Simulation summary

Q: What does HSE06 on r²SCAN geometries give for an O atom (bonded to 2 In and 1 Zn; 1.69 Å from the defect) at an O vacancy (charge +2; the missing O was bonded to 3 In and 1 Zn; nearest metals In at 2.2 Å, In at 2.4 Å, In at 2.8 Å, In at 3.3 Å and Zn at 3.5 Å) in InGaZnO₄ (amorphous, low density, 5.53 g/cm³) (remark: such values missed their lab check; a learned potential made the glass; includes a lasting rearrangement of the glass)?
A: The C_Q (e²qQ/h) of ¹⁷O is 5.47 MHz.